First-principles data

Formula  Symmetry  System  Functional  Result
Al$_5$AsSb$_4$  Imm2  at 0.5 GPa  r2SCAN  longest distance from Sb to its first shell of neighbours 2.673 Å; change in volume -0.830 %
Al5As2Sb3  R3m  -  r2SCAN  energy of formation -0.37 eV per atom